DFT results

compound & space group & case & method & result \\
\hline
CsErSiS$_4$ & P2$_1$2$_1$2$_1$ & - & r²SCAN+rVV10 & percent change of axes for 1 percent of volume (a) 0.32; percent change of axes for 1 percent of volume (b) 0.23; percent change of axes for 1 percent of volume (c) 0.44 \\
alpha-GeTe & - & - & r²SCAN+rVV10 & vibrational free energy (50 K) 18 meV/atom; vibrational free energy (100 K) 11 meV/atom; vibrational free energy (200 K) -17 meV/atom; vibrational free energy (298 K) -58 meV/atom; vibrational free energy (600 K) -226 meV/atom; vibrational free energy (1000 K) -509 meV/atom \\
Mg3NF3 & Pm-3m & - & r²SCAN & static dielectric constant 8.2 \\
Ba$_2$CdBr$_6$ & P2$_1$/c & - & r²SCAN+rVV10 & vibrational free energy (50 K) 15 meV/atom; vibrational free energy (100 K) 7 meV/atom; vibrational free energy (200 K) -25 meV/atom; vibrational free energy (298 K) -70 meV/atom; vibrational free energy (600 K) -250 meV/atom; vibrational free energy (1000 K) -549 meV/atom \\
trigonal Al$_{2}$PrSi$_{2}$ & P$\bar{3}$m1, trigonal & - & r²SCAN & plasma energy (a) 5.3 eV; plasma energy (c) 1.9 eV \\
ScGe$_3$ & Cmcm & - & r²SCAN & percent change of axes for 1 percent of volume (a) 0.36; percent change of axes for 1 percent of volume (b) 0.37; percent change of axes for 1 percent of volume (c) 0.27 \\
LaHfTaO$_6$ & P-31c & at T = 600 K & r²SCAN & lattice thermal conductivity within one 100 nm grain (a) 2.4 W/(m K); lattice thermal conductivity within one 100 nm grain (b) 2.4 W/(m K); lattice thermal conductivity within one 100 nm grain (c) 1.8 W/(m K) \\
W$_2$MoTe$_4$Se$_2$ & P3m1 & - & HSE06 + spin-orbit coupling & undoped Seebeck coefficient with scattering by density of states (300 K) -193 μV/K; undoped Seebeck coefficient with scattering by density of states (600 K) -85 μV/K; undoped Seebeck coefficient with scattering by density of states (900 K) -91 μV/K \\